Computed values

An O atom (bonded to 2 In and 1 Ga; 3.96 Å from the defect) at an O vacancy holding one H (charge +1; as H on metal; the missing O was bonded to 1 In, 1 Ga and 2 Zn; nearest metals Zn at 2.1 Å, Ga at 2.1 Å, In at 2.1 Å, Zn at 2.3 Å and Zn at 3.3 Å) in amorphous InGaZnO4 was studied in DFT (r2SCAN) (remark: not checked against measurements; a learned potential made the glass; without the cell's charged background, about 0.2 eV higher per unit of positive charge; with the core hole its sign may differ), where its initial-state chemical shift of the O 1s binding energy from its mean in the defect-free film equals -0.26 eV and its O 1s BE shift (initial state only, same atom, defective minus pristine) equals 0.01 eV.